Simulation summary

compound  case  theory  remark  Ru 3d5/2 binding energy (referenced to the Fermi level, calibrated to one measured line) [eV]  Ru 3d5/2 core-level shift with respect to the substrate line [eV]
pristine Ru(0001)  surface Ru atom (bonded to 9 Ru, and to C of the adsorbate; level with the adsorbate-free surface's top heavy atom) beside reacted Ru(EtCp)2 (rearranged), areal coverage of 0.99 per square nanometer  RPBE ΔSCF on r2SCAN+rVV10 geometries  its lab check passed, but had no case like this; other products may be lower  279.73  -0.26